First-principles data

Within DFT-r2SCAN, a Zn atom (bonded to 4 O; 2.93 Å from the defect) at interstitial H (charge -1; as H on metal; nearest metals Zn at 1.6 Å, Zn at 1.7 Å, Ga at 2.5 Å, Zn at 2.9 Å and Zn at 2.9 Å) in amorphous Ga-Zn oxide (Ga:Zn = 1:2) (remark: not checked against measurements; a learned potential made the glass; usually not the lowest form at this charge; includes a lasting rearrangement of the glass; without the cell's charged background, about 0.2 eV higher per unit of positive charge; with the core hole its sign may differ) is found to have a Zn 1s binding energy shift without final-state effects, relative to the Zn average in the defect-free film of -0.34 eV and an initial-state zinc 1s core-electron binding energy minus that of the same atom without the defect of 0.08 eV. A Zn atom (bonded to 4 O; 3.26 Å from the defect) at interstitial H (charge -1; as a hydroxyl; nearest metals In at 2.2 Å, Zn at 2.3 Å, Zn at 2.3 Å, Zn at 2.5 Å and Zn at 2.8 Å) in amorphous In-Zn oxide (In:Zn = 1:1) was studied in DFT-r2SCAN (remark: not checked against measurements; a learned potential made the glass; it may ionize in a larger cell; metals trap two of the electrons, and in HSE06 such forms are almost never as stable as charge +1; without the cell's charged background, about 0.2 eV higher per unit of positive charge; with the core hole its sign may differ), where its Zn 1s binding energy shift without final-state effects, relative to the Zn average in the defect-free film equals 0.58 eV and its initial-state zinc 1s core-electron binding energy minus that of the same atom without the defect equals -0.08 eV. A Zn atom (bonded to 5 O; 3.96 Å from the defect) at an O vacancy holding one H (charge -1; as H on metal; the missing O was bonded to 1 In and 2 Ga; nearest metals Ga at 1.7 Å, Ga at 1.8 Å, In at 2.4 Å, Zn at 2.8 Å and Zn at 3.2 Å) in amorphous form of InGaZnO₄ was studied in DFT-r2SCAN (remark: not checked against measurements; a learned potential made the glass; metals trap two of the electrons, and in HSE06 such forms are almost never as stable as charge +1; without the cell's charged background, about 0.2 eV higher per unit of positive charge; with the core hole its sign may differ), where its Zn 1s binding energy shift without final-state effects, relative to the Zn average in the defect-free film equals -0.08 eV and its initial-state zinc 1s core-electron binding energy minus that of the same atom without the defect equals -0.01 eV. Within DFT-r2SCAN, a Zn atom (bonded to 3 O; to 4 O without the defect; 3.72 Å from the defect) at an O vacancy holding one H (charge -1; as H on metal; the missing O was bonded to 2 Ga and 2 Zn; nearest metals Ga at 1.8 Å, Zn at 2.1 Å, Zn at 2.1 Å, Ga at 2.4 Å and Ga at 3.3 Å) in amorphous Ga-Zn oxide (Ga:Zn = 2:1) (remark: not checked against measurements; a learned potential made the glass; metals trap two of the electrons; includes a lasting rearrangement of the glass; without the cell's charged background, about 0.2 eV higher per unit of positive charge; with the core hole its sign may differ) is found to have a Zn 1s binding energy shift without final-state effects, relative to the Zn average in the defect-free film of 0.21 eV and an initial-state zinc 1s core-electron binding energy minus that of the same atom without the defect of 0.31 eV. A Zn atom (with a share of the trapped electrons; neighbours O at 1.92 and 1.99 Å; nearest metal Zn at 2.43 Å; 4.69 Å from the defect) at interstitial H (charge -1; as a hydroxyl; nearest metals Zn at 2.5 Å, Zn at 2.5 Å, In at 2.7 Å, In at 2.9 Å and Zn at 3.0 Å) in In-Zn-O in the amorphous phase (In:Zn at. ratio 1:2) was studied in DFT-r2SCAN (remark: not checked against measurements; a learned potential made the glass; it may ionize in a larger cell; metals trap two of the electrons, and in HSE06 such forms are almost never as stable as charge +1; includes a lasting rearrangement of the glass; without the cell's charged background, about 0.2 eV higher per unit of positive charge; with the core hole its sign may differ), where its Zn 1s binding energy shift without final-state effects, relative to the Zn average in the defect-free film equals 1.24 eV and its initial-state zinc 1s core-electron binding energy minus that of the same atom without the defect equals 0.48 eV. A Zn atom (bonded to 4 O; 3.35 Å from the defect) at an O vacancy holding two H (charge +2; as one H on metal and a hydroxyl; the missing O was bonded to 2 In and 2 Zn; nearest metals Zn at 1.8 Å, In at 2.4 Å, In at 2.4 Å, Zn at 2.8 Å and Zn at 3.6 Å) in In-Zn-O in the amorphous phase (In:Zn at. ratio 1:5) was studied in DFT-r2SCAN (remark: not checked against measurements; a learned potential made the glass; without the cell's charged background, about 0.2 eV higher per unit of positive charge; with the core hole its sign may differ), where its Zn 1s binding energy shift without final-state effects, relative to the Zn average in the defect-free film equals 0.12 eV and its initial-state zinc 1s core-electron binding energy minus that of the same atom without the defect equals 0.03 eV. Within DFT-r2SCAN, a Zn atom (bonded to 5 O; 3.51 Å from the defect) at interstitial H (charge +1; as a hydroxyl; nearest metals Zn at 2.3 Å, Zn at 2.5 Å, In at 2.8 Å, In at 2.8 Å and In at 3.0 Å) in In-Zn-O in the amorphous phase (In:Zn at. ratio 1:3) (remark: not checked against measurements; a learned potential made the glass; includes a lasting rearrangement of the glass; without the cell's charged background, about 0.2 eV higher per unit of positive charge; with the core hole its sign may differ) is found to have a Zn 1s binding energy shift without final-state effects, relative to the Zn average in the defect-free film of -0.11 eV and an initial-state zinc 1s core-electron binding energy minus that of the same atom without the defect of -0.01 eV. A Zn atom (bonded to 3 O; to 4 O without the defect; 1.78 Å from the defect) at an O vacancy (charge 0; the missing O was bonded to 1 Ga and 3 Zn; nearest metals Ga at 1.6 Å, Zn at 1.7 Å, Zn at 1.8 Å, Zn at 2.7 Å and Zn at 3.0 Å) in amorphous 1:3:6 indium-gallium-zinc oxide was studied in DFT-r2SCAN (remark: not checked against measurements; a learned potential made the glass; with the core hole its sign may differ), where its Zn 1s binding energy shift without final-state effects, relative to the Zn average in the defect-free film equals 0.76 eV and its initial-state zinc 1s core-electron binding energy minus that of the same atom without the defect equals 0.47 eV.